Simulation summary

Cs3CuRhO5 [C2/m] by r2SCAN → magnetic moment per atom 0.00 μB/atom
La3S4 [I-43d] by PBE → magnetic moment per atom 0.00 μB/atom
Li4CaO3 [R-3m] by r2SCAN → magnetic moment per atom 0.00 μB/atom
TbAuGe2 [Immm] by r2SCAN → mass density 10.14 g/cm3, energy relative to the most stable decomposition products 146 meV atom⁻¹, N(EF) 0.38 per eV per atom